Calculated properties

When a surface Zn atom (bonded to 3 O, and to O of the adsorbate; 1.5 Å below the adsorbate-free surface's top heavy atom) beside reacted H2O2 (split into HO2 (on Zn) and H (on O)) on InGaZnO4 (amorphous, bare surface) (coverage 0.86 per nm²) is calculated with r2SCAN+rVV10 (remark: one small patch, and a learned potential made the glass; other products may be lower), the shortest Zn–O bond length is 1.89 angstrom, the length of the longest zinc–oxygen bond is 2.08 angstrom and the surface–adsorbate Zn–O bond length is 1.94 angstrom.